First-principles data

| crystal | case | theory | remark | result |
|---|---|---|---|---|
| zinc-blende boron nitride | interstitial zinc, neutral, 1e20 defects/cm³ | HSE06 (partly with r²SCAN force constants) + T-matrix and Boltzmann transport | the same calculation in r2SCAN missed its lab check; from a small supercell, whose images affect the defect strongly | ⟨τph-def⁻¹⟩ at 3 THz (IFC perturbation only) 3.2 ns⁻¹; ⟨τph-def⁻¹⟩ at 4 THz (IFC perturbation only) 17 ns⁻¹; ⟨τph-def⁻¹⟩ at 6 THz (IFC perturbation only) 400 ns⁻¹; ⟨τph-def⁻¹⟩ at 8 THz (IFC perturbation only) 110 ns⁻¹; ⟨τph-def⁻¹⟩ at 12 THz (IFC perturbation only) 220 ns⁻¹; ⟨τph-def⁻¹⟩ at 16 THz (IFC perturbation only) 220 ns⁻¹ |
| beta-gallium sesquioxide | interstitial phosphorus, charge +5, no free-carrier scattering, 1e20 defects/cm³ | PBEsol (partly with r²SCAN force constants) + T-matrix and Boltzmann transport | the same calculation in r2SCAN missed its lab check on dopants that give free carriers; the defect's scattering is probably a little low; the longest shear waves are probably too slow; rough, as a distortion around the defect is nearly unstable | ⟨τph-def⁻¹⟩ at 1 THz (IFC perturbation only) 440 ns⁻¹ |